| Formula | Case | Functional | Remark | Result |
|---|---|---|---|---|
| alpha-quartz silicon(IV) oxide | Hf–H defect pair (Hf_Si–H_i), charge 0, spin 1/2, about C1 symmetry, nucleus: Hf with 4 O at 1.91 to 1.93 Å and 1 H at 2.34 Å, part of the defect, 2.34 Å from the atom with the most spin | DD-PBE0 on HSE06 geometries | this charge is never the stable one | local spin population from Voronoi analysis 0.008 electrons |
| dissociative electron attachment to gas-phase YH2(NH2) yielding YH(NH2)⁻ + H | - | r2SCAN-D4//ωB97X-D3(BJ) | not checked against measurements | thermochemical threshold at 0 K 2.35 eV |
| Br-substituted 2H-WS2 (P63/mmc, 2.08% of S replaced, N_Br = 7.7×10²⁰ cm⁻³) | non-SOC calculation, bulk layered phase, ordered array of charge-neutral dopants, undoped lattice constants from r2SCAN+rVV10 | LAK on r2SCAN+rVV10 geometries | not checked against measurements; its carriers are neither clearly free nor bound | dopant-induced VB edge shift (host-core reference) -0.030 eV; band-unfolding weight of the VBM state 99 %; percentage contribution of bromine to the valence band maximum (VBM) 0.2 %; E_v(minority spin) − E_v(majority spin) 0.027 eV; host-core-aligned shift of the conduction band minimum (CBM) with doping -0.087 eV; fraction of spectral weight preserved at the conduction band edge 89 % |
| clean copper (111) surface | reaction Hf(OtBu)4 → C16H35HfO4* + H* (by C-H scission; Hf(OtBu)4 = tetrakis(tert-butoxo)hafnium) at a full inhibitor layer of butanethiol (bound by BuSH → C4H9S* + ½ H2; 6.1 per nm²), less one molecule per cell,, lateral cell area: 1.48 nm² | r2SCAN+rVV10 | not checked against measurements; a surface atom is drawn up, over an unknown barrier | adsorbed-product state energy with respect to the isolated reactants 1.21 eV |